First-principles data

We ran optB86b-vdW on orthorhombic indium oxybromide [#59] and found that its formation energy per atom is -1.3 eV atom⁻¹. We ran PBE0 on tetragonal AcNbO4 [#88] and found that its formation energy per atom is -3.3 eV atom⁻¹. When SnGeTe2 [R-3m] is calculated with r²SCAN+rVV10, the formation energy per atom is -0.1 eV atom⁻¹. When orthorhombic K3Sc3Zr2O10 [#40] is calculated with r²SCAN+rVV10, the formation energy per atom is -3.3 eV atom⁻¹. We ran DFT-r2SCAN on orthorhombic CaFe2B6 [#71] and found that its formation energy per atom is -0.4 eV atom⁻¹. When orthorhombic Ta10V2O7 [#65] is calculated with DFT-PBE, the formation energy per atom is -1.4 eV atom⁻¹. When KCN (Fm-3m) is measured, the formation enthalpy is -113 kJ/mol (298 K). When monoclinic potassium cyanide [#11] is calculated with DFT-r2SCAN, the formation energy per atom is -0.4 eV atom⁻¹. When monoclinic SOBr2 [#14] is calculated with r²SCAN+D4, the formation energy per atom is -0.4 eV atom⁻¹. We ran DFT-r2SCAN on orthorhombic KMo2OF5 [#23] and found that its formation energy per atom is -2.5 eV atom⁻¹. When orthorhombic Hf2ZnC [#63] is calculated with DFT-r2SCAN, the formation energy per atom is -0.7 eV atom⁻¹. When rhombohedral CuVO2 [#166] is calculated with DFT-r2SCAN, the formation energy per atom is -1.9 eV atom⁻¹. We ran r²SCAN+rVV10 on orthorhombic Rb3TaTe4 [#63] (no spin) and found that its formation energy per atom is -0.9 eV atom⁻¹. We ran DFT-r2SCAN on orthorhombic Cs3LiPb4 [#63] and found that its formation energy per atom is -0.3 eV atom⁻¹. We ran DFT-r2SCAN on tetragonal KIr4SiAs2 [#123] (no spin) and found that its formation energy per atom is -0.5 eV atom⁻¹. We ran r²SCAN+U on orthorhombic Cr2VO6 [#33] and found that its formation energy per atom is -2.2 eV atom⁻¹. When rhombohedral Ni3BeSi4 [#160] is calculated with DFT-r2SCAN, the formation energy per atom is -0.3 eV atom⁻¹. When monoclinic LaMn2TaO6 [#4] is calculated with r²SCAN+U, the formation energy per atom is -2.9 eV atom⁻¹. We ran r²SCAN+U on rubidium vanadium jarosite (RbV3(SO4)2(OH)6) and found that its formation energy per atom is -1.8 eV atom⁻¹. We ran DFT-r2SCAN on tetragonal MgNi [#123] and found that its formation energy per atom is -0.1 eV atom⁻¹. We ran DFT-r2SCAN on cubic CoBe4Si [#216] and found that its formation energy per atom is -0.2 eV atom⁻¹. We ran DFT-r2SCAN on triclinic Li4CaZnFe4O10 [#1] and found that its formation energy per atom is -2.0 eV atom⁻¹. We ran r²SCAN+rVV10 on monoclinic zinc aluminum telluride [#12] and found that its formation energy per atom is -0.5 eV atom⁻¹. When NdTeCl [Pnma] is calculated with DFT-PBE, the formation energy per atom is -1.8 eV atom⁻¹. We ran r²SCAN+U on rhombohedral MnTaO3F3 [#146] and found that its formation energy per atom is -2.8 eV atom⁻¹.